Ni6Pt6CoMn (No. 8) by PBEsol -> E_form 0.00 eV atom⁻¹